DFT results

Within GGA-PBEsol, intermetallic CuAu4Sn (C2/m, No. 12) is found to have a ρ_calc of 15.64 g/cm^3, a mean nearest-neighbour distance of 2.715 Å, a lattice parameter along the a axis of 9.493 Å, a b-axis lattice constant of 3.515 Å, a lattice parameter c of 6.614 Å and a ∠(a, c) of the conventional cell of 111.1 degrees.

Within PET-OMAD-S (machine-learned potential), intermetallic TiPtCu (P-6m2, No. 187) is found to have a B0 of 186 GPa.